DFT results

| crystal | symmetry | case | observed | method | remark | result |
|---|---|---|---|---|---|---|
| Hf5ScC6 | C2/m | - | - | DFT (PBEsol) | - | Debye temperature from elastic constants 550.2 K |
| Co2Ni | - | (001) film, about 10 Å thick ({100} on the underlying cubic axes), with Rh for the outermost Co | - | DFT (PBEsol) | - | E_vac − E_F 5.02 eV |
| LN-type zinc metatitanate | - | substitutional gadolinium impurity at the titanium site, 1 in 8 | undoped ZnTiO3 (R-3): band gap 3.1 eV | HSE06 hybrid DFT | - | calculated largest energy gap near the Fermi level 4.171 eV; calculated highest occupied to lowest unoccupied eigenvalue gap 0.000 eV; total magnetic moment per cell 6 Bohr magnetons; highest spin magnetic moment among all atomic sites 6.829 Bohr magnetons |
| GaFe3 | Cmcm | - | - | v2-sregTM | - | magnetization M 1.66 μB/atom |
| Al2Ni3 | Fdd2 | - | - | DFT (PBEsol) | - | mean atomic volume 11.5 A^3/atom |
| chalcopyrite zinc silicon diphosphide | - | substitutional antimony impurity at the zinc site, 1 in 10 | - | HSE06 hybrid DFT | doubtful | total magnetic moment per cell 0.000 Bohr magnetons; highest spin magnetic moment among all atomic sites 0.000 Bohr magnetons |
| VZn2Ga | P4/mmm | - | - | DFT-LDA | - | mean atomic volume 13.0 A^3/atom |
| MoNb4CN4 | P3m1 | substitutional tantalum impurity at the niobium site (site 2 of 4), 1 in 16 | - | PET-MAD-S 1.6 (machine-learned potential) | - | energy of substitution -0.05 eV |
| Al5PdCo4 | P4/mmm | - | - | HISS | - | calculated bandgap energy 0.00 eV |
| spinel zinc gallium oxide | Fd-3m | substitutional rhenium impurity at the gallium site, 25% Re | - | r2SCAN meta-GGA | - | cell length a 8.451 angstrom; average nearest-neighbor distance at the 6-coordinate dopant site 2.076 angstrom; ΔV_atom/V_atom 4.421 % |
| Fe4RuZr5 | P4/mmm | (101) surface plane, 6.2 Å film | - | DFT (PBEsol) | - | calculated bandgap energy 0.00 eV |
| Np2NSb | R-3m | C substituting for N, 25% C | - | DFT-LDA | doubtful: it relaxed to a cell whose proportions differ from the given one's by over 8% | mean density of states in a window of roughly ±0.4 eV centred on E_F 2.331 states/eV per atom; near-E_F spin polarization 53.64 %; total magnetic moment per cell 21.54 Bohr magnetons; highest spin magnetic moment among all atomic sites 2.238 Bohr magnetons |
| Ni2CuTeO6 | R3 | - | - | r2SCAN meta-GGA | doubtful | cell length a 5.105 angstrom; lattice parameter c 13.88 angstrom |
| AcCsS2 | R3m | neutral vacancy on the sulfur sublattice (site 2 of 2), 28-atom cell, from the pure elements | - | r2SCAN+rVV10 | - | formation energy E_f 5.34 eV |
| D019 Ir3W | P6_3/mmc | (10-11) surface plane, 6.4 Å film | - | r2SCAN meta-GGA | - | E_vac − E_F 4.90 eV |
| AlInPAs | P-4m2 | neutral aluminum on the phosphorus site, 32-atom cell, from the pure elements | - | DFT (PBEsol) | doubtful | formation energy E_f 3.03 eV |